DFT results

GGA-PBEsol run on La6WO12 (space group R-3) finished: mean surface energy of the equilibrium shape = 0.687 J/m², share of the equilibrium shape on its main form of face = 67 %, flatness of the equilibrium shape = 1.04, elongation of the equilibrium shape = 1, sphericity of the equilibrium shape = 0.86, formation energy of a 5 nm particle = -3.206 eV per atom
r²SCAN+rVV10 run on Y2RhGa (space group Fm-3m) (remark: with most of the surface rearranged) finished: mean surface energy of the equilibrium shape = 1.33 J/m², share of the equilibrium shape on its main form of face = 53 %, flatness of the equilibrium shape = 1, elongation of the equilibrium shape = 1, sphericity of the equilibrium shape = 0.97, formation energy of a 5 nm particle = -0.504 eV per atom
r²SCAN run on Y5S7 (space group C2/m) finished: mean surface energy of the equilibrium shape = 0.69 J/m², share of the equilibrium shape on its main form of face = 54 %, flatness of the equilibrium shape = 1.084, elongation of the equilibrium shape = 1.02, sphericity of the equilibrium shape = 0.87, formation energy of a 5 nm particle = -2.259 eV per atom
GGA-PBEsol run on LaRuSi3 (space group I4mm) finished: mean surface energy of the equilibrium shape = 1.56 J/m², share of the equilibrium shape on its main form of face = 40 %, flatness of the equilibrium shape = 1, elongation of the equilibrium shape = 1.15, sphericity of the equilibrium shape = 0.96, formation energy of a 5 nm particle = -0.555 eV per atom
r²SCAN run on W3B2 (space group Cmmm) finished: mean surface energy of the equilibrium shape = 2.97 J/m², share of the equilibrium shape on its main form of face = 52.3 %, flatness of the equilibrium shape = 1.03, elongation of the equilibrium shape = 1.01, sphericity of the equilibrium shape = 0.92, formation energy of a 5 nm particle = -0.012 eV per atom
r²SCAN run on PbYCuS3 (space group Pnma), face: (0 1 3) finished: mean surface energy of the equilibrium shape = 0.441 J/m², share of the equilibrium shape on its main form of face = 32 %, flatness of the equilibrium shape = 1.99, elongation of the equilibrium shape = 1.01, sphericity of the equilibrium shape = 0.84, formation energy of a 5 nm particle = -1.222 eV per atom
r²SCAN run on BaGd2Se6 (space group Immm) finished: mean surface energy of the equilibrium shape = 0.43 J/m², share of the equilibrium shape on its main form of face = 25 %, flatness of the equilibrium shape = 1.09, elongation of the equilibrium shape = 1.23, sphericity of the equilibrium shape = 0.918, formation energy of a 5 nm particle = -1.624 eV per atom
r²SCAN run on tantalum heminitride (Ta2N) (space group P-3m1) finished: mean surface energy of the equilibrium shape = 2.09 J/m², share of the equilibrium shape on its main form of face = 76.2 %, flatness of the equilibrium shape = 1, elongation of the equilibrium shape = 1.06, sphericity of the equilibrium shape = 0.87, formation energy of a 5 nm particle = -0.674 eV per atom
r²SCAN+rVV10 run on Sr2Pb (space group Pnma) finished: mean surface energy of the equilibrium shape = 0.682 J/m², share of the equilibrium shape on its main form of face = 29 %, flatness of the equilibrium shape = 1.01, elongation of the equilibrium shape = 1, sphericity of the equilibrium shape = 0.96, formation energy of a 5 nm particle = -0.512 eV per atom
r²SCAN run on C15 ZrFe2 (space group Fd-3m) finished: mean surface energy of the equilibrium shape = 2.42 J/m², flatness of the equilibrium shape = 1, elongation of the equilibrium shape = 1, sphericity of the equilibrium shape = 0.98, formation energy of a 5 nm particle = 0.076 eV per atom
r²SCAN+rVV10 run on La4Zn2O (space group I4/mmm) (remark: with most of the surface rearranged) finished: mean surface energy of the equilibrium shape = 1.02 J/m², flatness of the equilibrium shape = 1.09, elongation of the equilibrium shape = 1, sphericity of the equilibrium shape = 0.97, formation energy of a 5 nm particle = -0.832 eV per atom
r²SCAN run on Mn3Fe (space group P4/mmm) finished: mean surface energy of the equilibrium shape = 2.027 J/m², share of the equilibrium shape on its main form of face = 30 %, flatness of the equilibrium shape = 1.02, elongation of the equilibrium shape = 1, sphericity of the equilibrium shape = 0.97, formation energy of a 5 nm particle = 0.255 eV per atom